DFT results

Within PBEsol, trigonal MoCrC2 (space group P-3m1) is found to have a lattice parameter a of 2.805 angstrom, a c of 5.431 angstrom, a volumetric mass density of 7.719 g/cc, an average nearest-neighbor distance ⟨dNN⟩ of 2.083 angstrom and a minimum distance between any two atoms of 2.052 angstrom.